Formula & Symmetry & Case & Method & Remark & Result \\
\hline
α-cristobalite SiO$_{2}$(101) terminated by 4.9 non-geminal single silanol groups per nm² & - & reaction O-WF5* + NH3 → O-WF4(NH2)* + HF (co-reactant's ligand exchange; following O-H* + WF6 → O-WF5* + HF; the grafted W is bonded to one O of the surface), A = 1.63 nm² per surface cell & RPBE//r2SCAN+rVV10 & not checked against measurements & adsorption energy before reaction (negative if bound) -0.04 eV; reaction energy (from the separated reactants to the separated products, at the best site found) 0.55 eV \\
gaseous NiCp & - & name: (cyclopentadienyl)nickel & ωB97M-V without VV10//ωB97X-D3(BJ) & not checked against measurements & mean static electronic polarizability 11.5 Å³ \\
single N-for-O substitution in an amorphous oxide with cation composition In:Ga:Zn = 1:1:2 & - & at an O site originally bonded to In at 2.04 Å, Zn at 2.07 Å, Zn at 2.10 Å, In at 2.17 Å, Fermi level at the conduction band minimum, against ½N2 and ½O2 & DFT (r2SCAN) & a learned potential made the glass; not checked against measurements, and a related check on crystals missed; one site in one model & formation energy (charge +1) 5.00 eV; formation energy (charge -1) 3.91 eV \\
parallel-aligned InSe homobilayer with AbbA-BccB stacking order & - & biaxial strain ε = -2%, site order: bottom to top, uppercase = anion & r2SCAN+rVV10 & not checked against measurements & interlayer spacing between the facing atomic planes 3.167 Å; electrostatic potential step (vacuum above minus below) -6.5 mV; interlayer shear mode of rigid layers 11.9 cm-1; interlayer breathing mode of rigid layers 22.3 cm-1; mean electrostatic potential at the upper layer's atoms minus the lower's -6.6 mV; electron transfer from the lower layer to the upper 0.37 ×10¹² cm⁻² \\
the reaction IrH(PF3)2* → IrH(PF3)* + PF3* on Al/Ir-terminated IrAl(110) & - & - & RPBE//rev-vdW-DF2 & only an estimate, as no saddle converged & activation barrier from the adsorbed reactant 1.28 eV \\
interstitial O in amorphous In-Ga-O with an In/Ga atomic ratio of 2/1 & - & defect of charge -1, oxygen–indium bonds 2.11, 2.13 and 2.26 Å long & DFT (r2SCAN) & a learned potential made the glass; a lower form of another sort isn't counted & Bader charge of that O -0.99 e \\
a-In–Ga–Zn–O with cation ratio In:Ga:Zn = 4:2:3 & - & Ga atom (bonded to 5 O; 3.25 Å from the defect) at an O vacancy holding one H (charge +1; as H on metal; the missing O was bonded to 2 In and 1 Ga; nearest metals Ga at 1.7 Å, In at 2.2 Å, In at 2.3 Å, Zn at 2.7 Å and Zn at 3.5 Å) & DFT (r2SCAN) & such values missed their lab check; a learned potential made the glass & quadrupole coupling C_Q of ⁷¹Ga 10.4 MHz; field-gradient asymmetry η 0.72 \\
zinc-blende InP & F-43m & interstitial H next to interstitial H, in its lowest form at each charge & DD-r2SCAN & - & relaxation volume (charge 0) 5.7 Å³; slope of the formation energy with tensile biaxial strain in the (001) plane (charge 0, minimum over orientations) -34 meV/%; slope of the formation energy with tensile biaxial strain in the (001) plane (charge 0, maximum over orientations) -17 meV/%; slope of the formation energy with tensile strain under uniaxial stress along [110] (charge 0, minimum over orientations) -17 meV/%; slope of the formation energy with tensile strain under uniaxial stress along [110] (charge 0, maximum over orientations) -9 meV/% \\